{"formula": "GeSi2", "sg": "P3m1", "xc": "GFN1-xTB (tight binding)", "V/N [Å³/atom]": 22.7}